| formula | symmetry | case | theory | remark | result |
|---|---|---|---|---|---|
| reaction Ir(MeCp)(cod)* → Ir(cyclo[CCH2CH2CHCHCH2CH2CH])(MeCp)* + H* on Ir(111) precovered with 3.7 N per nm² | - | 1.61 nm² cell, cod: 1,5-cyclooctadiene | RPBE//rev-vdW-DF2 | an adsorbate's ring lies on the surface, and has nearly left its metal | reverse activation barrier from the separately adsorbed products 1.20 eV |
| a-SiO₂ surface at a coverage of 4.1 F nm⁻² | - | etch step (*O)2SiF2 + ClF3(g) → (*O)SiF3 + *OClF2 (ClF3 breaking the Si-O back bond; once the site has reacted with 1 HF), site: Si, initial bonds: F 1.56 Å, F 1.57 Å, O 1.60 Å, O 1.60 Å, bond broken: 1.60 Å, cell area: 1.45 nm² | HSE06-D3(BJ)//r2SCAN+rVV10 with a ωB97M-V cluster correction | not checked against measurements; one patch of a glass that a learned potential made; one site of one small amorphous model; the surface is metastable, as it has a lower form | E_ads = E(surface + reactant) − E(surface) − E(reactant) -0.29 eV; product energy minus the sum of the isolated reactant energies -0.27 eV |
| single Nb atom on bicrystalline freestanding monolayer h-BN, 21.8° tilt boundary, 5-7 ring structure with N-N bonds | - | - | HSE06+rVV10 on r2SCAN+rVV10 geometries | the same calculation in r2SCAN+rVV10 missed its lab check; the highest hop lies on one face, not in the crossing | energy at the penetration transition state, referenced to the free atom 0.09 eV; transition-state energy for passing through the sheet, relative to an adatom on the pristine sheet 1.01 eV |
| clean GaP(110) | - | reaction H2Se(g) → SeH* + H* (dissociative adsorption; SeH goes to the Ga atom and H to the P atom) at two bonded surface atoms (bare Ga and bare P), 1.25 nm² cell | r2SCAN+rVV10 | this method missed its lab check on barriers | activation energy from the adsorbed state 0.69 eV; energy of the activated complex with the isolated reactants taken as zero -0.30 eV; Ea,rev 1.11 eV |
| bare c(4×4)β-reconstructed AlAs(001) surface | - | reaction AsH2C(CH3)3(g) → AsHC(CH3)3* + H* (dissociative adsorption) at the two atoms of one dimer (bare As and bare As), central dimer of the block, 1.28 nm² surface cell | rev-vdW-DF2//r2SCAN+rVV10 | not checked against measurements | adsorption energy before reaction, E(adsorbed) − E(separated) -0.46 eV; reaction energy ΔE, separated reactants → product, at the most favorable site found -0.60 eV |
| interstitial fluorine just below the silicon-terminated (112) surface of tetragonal WSi₂ | - | F adlayer at 4.8 at./nm² (4 at./cell), most weakly held atom buried at its energetically preferred site 2.15–4.3 Å down, rest of the layer still on the surface | rev-vdW-DF2 | metastable, as a structure with a displaced host atom lies lower | F z-coordinate relative to the top atoms of the clean slab (positive towards vacuum) -5.05 Å; distance between F and the closest Si atom 1.84 Å; distance between F and the closest W atom 2.15 Å; nearest-neighbor F–F distance between this atom and the rest of the layer 7.15 Å; Bader net atomic charge Q(F) -0.91 e |
| monoclinic HfO2 | P21/c | Al on Hf's site next to Nb on Hf's site, charge -1, spin 1/2, about C1 symmetry, nucleus: Nb with 7 O at 2.02 to 2.25 Å, part of the defect and with the most spin | DFT-HSE06 | - | N↑ − N↓ in the atom's Voronoi cell 0.759 electrons; PAW-sphere s spin population of the atom 0.005 electrons; integrated p spin density inside the atomic PAW sphere 0.007 electrons; d-orbital spin population in the atom's PAW sphere 0.742 electrons |
| hydroxylated β-Ga2O3(010), with 5.8 terminal OH and 5.8 bridging OH per nm² | - | intact adsorbed HCOOH, coverage 0.73 per nm² | r2SCAN on r2SCAN+rVV10 geometries | partly dissociated, with a bond stretched by over 18%; at best metastable, as a reacted form is lower | adsorption-induced vacuum level shift ΔE_vac (relative to the surface without adsorbate) 0.03 eV |